Computed values

We ran r²SCAN on MnCo2Pt2 (C2/m) and found that its density is 13.70 g/cm³, its cohesive energy is 5.04 eV/atom and its states at Fermi level is 0.569 per eV per atom.
When CmF3 (P63/mmc) is calculated with r²SCAN, the density is 9.80 g/cm³, the energy above competing phases is 34 meV/atom and the cohesive energy is 5.84 eV/atom.
We ran r²SCAN on Cs2Pd3S4 (Fmmm) and found that its density is 4.87 g/cm³, its energy above competing phases is -98 meV/atom and its cohesive energy is 3.73 eV/atom. Experimentally, Cs2Pd3S4 (C2/m) has a density of 4.93 g/cm³ (pycnometry).
When Cs2CoF5 (Fmm2) is calculated with r²SCAN, the density is 3.66 g/cm³, the energy above competing phases is 69 meV/atom and the cohesive energy is 3.93 eV/atom.